First-principles data

orthorhombic Rb2SiAsP in Ima2, orthorhombic by HSE -> mean atomic volume 31.4 Å3/atom
hexagonal Zr3Ir2PdAl3 in P-62m, hexagonal by r²SCAN -> mean atomic volume 17.4 Å3/atom
orthorhombic Cs2PbTe2 in Ibam, orthorhombic by GGA-PBEsol -> mean atomic volume 49.0 Å3/atom
rhombohedral Ti3PtS8 in R-3m, rhombohedral by rev-vdW-DF2 -> mean atomic volume 19.4 Å3/atom
rhombohedral La4Tl3 in R-3, rhombohedral by HISS -> mean atomic volume 32.5 Å3/atom
VWCN in P3m1, +1.6% uniaxial strain along [1-100] by GGA-PBEsol -> mean atomic volume 9.6 Å3/atom
tetragonal Au3Mg4 in I4/mmm, tetragonal by EAM (force field) (remark: doubtful: it relaxed to a cell whose proportions differ from the given one's by over 8%) -> mean atomic volume 19.6 Å3/atom
trigonal GaB2NAs2 in P3m1, trigonal by GGA-PBEsol -> mean atomic volume 13.0 Å3/atom
monoclinic HfH4 in C2/c, monoclinic, at a pressure of 2 GPa by rev-vdW-DF2 -> mean atomic volume 6.4 Å3/atom
Zr2Mo2CrC5 in R3m, +1% uniaxial strain along [0001] by r²SCAN -> mean atomic volume 11.1 Å3/atom
monoclinic BaSrGeAs2 in P21, monoclinic by GGA-PBEsol -> mean atomic volume 28.7 Å3/atom
Sc3InO in Pm-3m by SevenNet-0 (machine-learned potential) -> mean atomic volume 17.6 Å3/atom